crystal  case  functional  smallest Mg-Al spacing around the Mg solute [Å]  V_Voronoi of the Mg solute [Å3]
Mg at the Σ5 symmetric tilt grain boundary on the (310) plane with [001] tilt axis in fcc Al  most stable site, one solute atom per 1.01 nm²  r2SCAN meta-GGA  2.94  20.6